DFT (PBEsol) gives the cobalt boride CoB (Pnma) (remark: doubtful) a density of states N(E) averaged over approximately EF ± 0.2 eV of 0.178 states/eV per atom.

MACE-MPA-0 (machine-learned potential) predicts that Co5AgPd (P21/m) has a volume per atom of 12.8 Å3/atom.

DFT (PBEsol) predicts that a zinc atom occupying an aluminum lattice site in gallium aluminum oxide GaAlO3 (R32) (25% Zn) has a net magnetic moment of the simulation cell (spin only) of 0.998 μ_B and a maximum site-projected spin moment of 0.120 μ_B.

DFT (PBE) predicts that a neutral nitrogen monovacancy (next to 3 Al and 1 Ga) in indium gallium aluminum nitride InGa2Al3N6 (Cm) (36-atom cell) has an average nearest-neighbor outward relaxation at the defect site of 0.026 angstrom and a max. displacement of host atoms of 0.095 angstrom.

r2SCAN meta-GGA predicts that a neutral silicon monovacancy in titanium tantalum silicide TiTaSi2 (P-6m2) (36-atom cell) has an average nearest-neighbor outward relaxation at the defect site of -0.120 angstrom and a max. displacement of host atoms of 1.444 angstrom.

r2SCAN meta-GGA gives the (010) surface of Zr2CSi (Pmc21) (10.1 Å film) a density of states N(E) averaged over approximately EF ± 0.2 eV of 0.434 states/eV per atom.

r2SCAN+rVV10 gives a freestanding sheet of ordered W0.5Mo0.5S2 (Pmmn) (1 layer) a CBM effective mass of 0.38 m0.

MACE-MPA-0+D3(BJ) (machine-learned potential) predicts that the scandium yttrium oxide ScYO3 (R32) has a Voigt–Reuss–Hill shear modulus of 71.14 GPa, an aggregate Young's modulus Y (VRH) of 185.0 GPa, a c11 of 284.0 GPa, a c12 of 141.3 GPa, a c13 of 95.07 GPa and a c33 of 198.6 GPa.